zinc-blende ZnSe (space group F-43m, no. 216), Ar interstitial (Ar_i)
functional: DD-RSH-CAM
distance from the Ar atom to its nearest neighbour, Zn (charge +2): 2.56 Å
distance from the Ar atom to its nearest neighbour, Zn (charge 0): 2.60 Å